Relaxed structures from a DFT study of an O vacancy near the interface of SiO2 on the polar faces of 4H-SiC

They can include metastable forms and reference structures, such as a clean host or a free molecule. Learned potentials proposed many of the starting structures, and made any amorphous part.

A reaction's end (C91H11NO62Si120), relaxed in HSE06:
285
Lattice="11.0972 0 0 -0.4268 11.089 0 -0.8096 0.6209 25.9901" pbc="T T T"
C 4.031 4.651 0.537
C 4.916 1.634 0.669
C 6.131 6.868 0.727
C 3.142 7.635 0.674
C 8.249 9.043 0.724
C 10.816 0.145 0.783
C 7.907 1.026 0.803
C 1.874 2.39 0.762
C 9.932 3.058 0.776
C 6.998 3.895 0.817
C 9.204 6.05 0.808
C 0.154 8.317 0.842
C 5.277 9.82 0.803
C 2.288 10.572 0.771
C 1.035 5.436 0.887
Si 0.572 3.647 1.245
Si 3.607 2.905 1.256
Si 5.712 5.137 1.327
Si 2.769 5.889 1.303
Si 7.851 7.318 1.341
Si 7.001 10.323 1.317
Si 1.432 0.684 1.398
Si 6.563 2.181 1.403
Si 8.708 4.326 1.417
Si 4.855 8.096 1.36
Si 1.868 8.837 1.377
Si 9.956 9.528 1.399
Si 4.007 11.049 1.379
Si 9.595 1.386 1.521
Si -0.232 6.617 1.503
C 3.606 2.913 3.178
C 0.6 3.64 3.202
C 5.715 5.127 3.224
C 2.776 5.87 3.21
C 7.868 7.327 3.235
C 4.867 8.086 3.242
C 7.015 10.321 3.221
C 1.45 0.686 3.273
C 6.57 2.167 3.276
C 8.718 4.373 3.284
C -0.243 6.605 3.342
C 1.889 8.823 3.259
C 9.98 9.544 3.278
C 4.016 11.047 3.257
C 9.582 1.409 3.351
Si 2.317 4.139 3.824
Si 6.151 0.44 3.883
Si 3.167 1.194 3.868
Si 0.197 1.934 3.906
Si 8.281 2.651 3.91
Si 5.29 3.404 3.869
Si 10.438 4.858 3.892
Si 7.428 5.608 3.871
Si 4.454 6.36 3.875
Si 1.487 7.091 3.887
Si 9.564 7.826 3.914
Si 6.583 8.58 3.85
Si 3.593 9.32 3.886
Si 0.6 10.046 3.897
Si 8.711 10.771 3.917
C 2.329 4.136 5.739
C 6.582 8.577 5.748
C 6.157 0.428 5.771
C 3.173 1.186 5.768
C 0.191 1.918 5.789
C 8.284 2.646 5.786
C 5.299 3.397 5.764
C 10.435 4.86 5.776
C 7.434 5.61 5.761
C 4.454 6.36 5.764
C 1.486 7.09 5.772
C 9.57 7.826 5.791
C 3.598 9.316 5.777
C 0.609 10.045 5.788
C 8.713 10.771 5.793
Si 1.469 0.687 6.406
Si 9.572 1.412 6.39
Si 6.574 2.151 6.389
Si 3.599 2.906 6.395
Si 0.63 3.643 6.387
Si 8.721 4.375 6.38
Si 5.725 5.124 6.381
Si 2.755 5.855 6.393
Si -0.227 6.591 6.379
Si 7.854 7.341 6.377
Si 4.879 8.083 6.389
Si 1.897 8.814 6.404
Si 9.999 9.548 6.412
Si 7.006 10.29 6.406
Si 4.025 11.039 6.402
C 7.855 7.344 8.249
C 1.472 0.685 8.296
C 9.573 1.404 8.262
C 6.575 2.138 8.269
C 3.606 2.897 8.292
C 0.639 3.64 8.264
C 8.726 4.369 8.258
C 5.723 5.123 8.258
C 2.754 5.852 8.289
C -0.219 6.593 8.254
C 4.882 8.079 8.279
C 1.901 8.811 8.29
C 10.005 9.549 8.293
C 7.008 10.292 8.295
C 4.027 11.034 8.296
Si 6.988 3.868 8.844
Si 9.157 6.126 8.832
Si 7.871 0.93 8.921
Si 4.877 1.664 8.945
Si 1.904 2.413 8.93
Si 10.036 3.117 8.854
Si 4.029 4.619 8.924
Si 1.047 5.357 8.916
Si 6.159 6.843 8.899
Si 3.183 7.578 8.922
Si 0.192 8.312 8.907
Si 8.291 9.058 8.91
Si 5.303 9.798 8.93
Si 2.324 10.537 8.921
Si -0.669 11.28 8.914
C 10.051 3.101 10.713
C 6.982 3.855 10.691
C 9.16 6.129 10.677
C 7.877 0.931 10.829
C 1.905 2.418 10.834
C 4.036 4.617 10.827
C 1.05 5.35 10.822
C 6.163 6.839 10.791
C 3.191 7.578 10.824
C 0.191 8.303 10.796
C 8.293 9.053 10.801
C 5.307 9.795 10.83
C 2.323 10.534 10.807
C -0.671 11.284 10.804
C 4.878 1.66 10.87
Si 8.731 4.362 11.095
Si 1.469 0.685 11.412
Si 5.77 5.1 11.39
Si -0.259 6.568 11.398
Si 7.88 7.307 11.39
Si 1.895 8.808 11.42
Si 10.011 9.551 11.398
Si 7.02 10.287 11.44
Si 9.585 1.434 11.459
Si 6.604 2.172 11.454
Si 3.6 2.909 11.5
Si 0.601 3.629 11.459
Si 2.763 5.853 11.452
Si 4.899 8.07 11.465
Si 4.018 11.008 11.48
C 8.74 4.341 12.817
C 1.476 0.683 13.268
C 5.82 5.085 13.267
C -0.284 6.535 13.295
C 7.902 7.272 13.282
C 1.88 8.802 13.294
C 10.017 9.562 13.266
C 7.023 10.282 13.325
C 9.583 1.457 13.436
C 6.621 2.18 13.386
C 0.565 3.63 13.41
C 2.788 5.867 13.352
C 4.921 8.062 13.403
C 4.018 10.987 13.398
C 3.585 2.925 13.458
Si 10.195 4.796 13.844
Si 7.64 5.44 13.791
Si 9.598 7.817 13.842
Si 8.357 2.886 13.877
Si 4.559 6.305 13.915
Si 1.422 7.075 13.89
Si 0.619 10.05 13.884
Si 8.73 10.777 13.931
Si 6.171 0.427 13.954
Si 3.161 1.152 13.962
Si 0.226 1.877 13.997
Si 5.35 3.419 13.958
Si 2.253 4.2 14.024
Si 6.666 8.529 13.958
Si 3.559 9.223 14.029
C 8.721 4.411 15.133
H 1.26 7.145 15.337
O 4.81 6.174 15.543
O 9.545 7.941 15.472
O 0.672 10.213 15.528
O 6.065 0.401 15.569
O 2.954 1.03 15.593
O 5.514 3.634 15.589
O 2.02 4.487 15.637
O 6.997 8.557 15.588
O 8.736 10.507 15.562
O 0.431 1.657 15.658
O 3.341 8.958 15.651
Si 8.492 8.995 16.122
Si 1.532 0.541 16.218
H 8.704 4.45 16.217
Si 5.204 4.928 16.509
Si 6.24 0.701 17.125
H 10.412 1.719 17.086
Si 2.423 5.155 17.057
O 2.451 6.766 17.06
Si 3.092 8.255 17.102
O 7.461 1.738 17.289
O 3.899 4.603 17.401
O 6.296 5.282 17.64
O 4.91 1.403 17.732
O 8.759 8.92 17.689
O 4.544 8.175 17.794
O 1.217 11.479 17.82
O 10.017 1.479 17.934
O 6.107 10.368 17.851
O 2.095 9.092 18.062
O 1.515 4.597 18.267
Si 8.61 2.101 18.359
O 8.723 3.723 18.476
Si 5.599 9.044 18.637
O 8.961 6.431 18.665
Si 8.406 7.938 18.916
Si 1.484 10.309 18.935
O 6.796 8.039 19.048
Si 4.593 2.19 19.11
O 3.039 2.6 19.198
Si 5.911 5.012 19.231
O 5.532 3.453 19.363
Si 8.72 5.023 19.44
Si 1.928 3.696 19.553
H 4.864 5.896 19.733
O 0.091 9.987 19.679
O 8.166 1.402 19.753
O 0.578 2.934 20.019
O 4.884 9.553 19.979
O 7.259 5.189 20.114
O 2.525 10.656 20.148
O 9.097 8.502 20.248
O 4.973 1.157 20.282
O 9.833 4.772 20.581
Si 4.071 10.757 20.657
O 2.479 4.663 20.77
Si -0.992 9.619 20.82
Si -0.453 3.484 21.136
Si 8.678 1.096 21.248
O 9.217 10.884 21.294
O 9.618 2.365 21.649
O 0.993 6.606 21.778
Si 1.691 5.179 22.092
O -0.234 8.949 22.092
O 7.36 0.915 22.193
O 4.518 10.667 22.21
O 0.536 4.038 22.304
Si 0.121 7.54 22.778
Si 5.623 11.522 23.05
O 9.835 6.756 23.165
O 2.505 5.406 23.485
O 5.222 1.576 23.804
H -0.306 3.915 24.03
O 8.324 4.409 24.079
O 1.071 7.748 24.104
O 9.563 2.051 24.32
O 4.12 3.692 24.28
Si 9.378 5.673 24.296
O 5.027 6.012 24.318
O 3.87 8.191 24.315
O 6.661 8.228 24.348
O 2.181 10.03 24.318
O 6.143 10.634 24.282
O -0.055 11.4 24.345
O 2.667 1.524 24.373
O 8.691 10.386 24.375
H 0.577 5.132 24.576
Si 3.658 5.164 24.63
N -0.335 4.71 24.654
Si 4.097 2.184 24.771
Si 2.351 8.505 24.805
Si 5.268 7.526 24.857
Si 7.293 9.68 24.864
Si 1.446 11.32 24.918
Si 9.562 11.683 24.913
Si 8.571 3.114 25.068
O 7.288 2.101 25.407
O 8.722 6.682 25.391
H 1.051 2.945 25.661
H 6.213 4.504 25.714
H -0.684 8.866 25.74
H 4.449 10.446 25.699
H 0.22 6.31 25.825
